harmonic transition-state theory on rev-vdW-DF2 run on decomposition of surface-bound SiHF2 to surface-bound SiF2 and H on Si-terminated ZrSi2(021) (c < a < b) (remark: this method missed its lab check on barriers) finished: log10 of the rate constant of the forward reaction in s⁻¹ at 200 °C = 7.1, log10 of the rate constant of the forward reaction in s⁻¹ at 300 °C = 8.1, log10 of the rate constant of the forward reaction in s⁻¹ at 400 °C = 8.8, log10 of the reverse rate constant in s⁻¹ at 300 °C, per site at unit coverages = 4.4
harmonic transition-state theory on optB88-vdW//rev-vdW-DF2 run on adsorbed Ni(CH2CHCH2)2 + adsorbed H → adsorbed Ni(CH2CHCH2) + adsorbed CH3CHCH2 on Al-terminated Ni2Al3(10-11) (remark: the same calculation in rev-vdW-DF2 missed its lab check on barriers; a lower path, on which other bonds change too, may exist; an earlier saddle may be higher) finished: log10 k_fwd (s⁻¹ per site, unit coverages) at 200 °C = -2.1, log10 k_fwd (s⁻¹ per site, unit coverages) at 300 °C = 0.5, log10 k_fwd (s⁻¹ per site, unit coverages) at 400 °C = 2.4, log10 of the reverse rate constant in s⁻¹ at 300 °C, per site at unit coverages = -4.7
harmonic transition-state theory on optB88-vdW//rev-vdW-DF2 run on MoO2Br2_ads + Si_ads → MoO2Br_ads + SiBr_ads on the tetragonal MoSi2(110) surface terminated by both Mo and Si (remark: the same calculation in rev-vdW-DF2 missed its lab check on barriers) finished: log10 k_fwd (s⁻¹ per site, unit coverages) at 200 °C = 4.8, log10 k_fwd (s⁻¹ per site, unit coverages) at 300 °C = 6.3, log10 k_fwd (s⁻¹ per site, unit coverages) at 400 °C = 7.5, log10 of the reverse rate constant in s⁻¹ at 300 °C, per site at unit coverages = 9.7
harmonic transition-state theory on RPBE//rev-vdW-DF2 run on reaction Al(acac)Cl* → AlCl* + acac* on Al/Cu-terminated θ-CuAl2(101), acac: acetylacetonate (remark: DFT didn't follow the whole path) finished: log10 of the rate constant of the forward reaction in s⁻¹ at 200 °C = 7.7, log10 of the rate constant of the forward reaction in s⁻¹ at 300 °C = 9.0, log10 of the rate constant of the forward reaction in s⁻¹ at 400 °C = 9.9, log10 of the reverse rate constant in s⁻¹ at 300 °C, per site at unit coverages = 7.9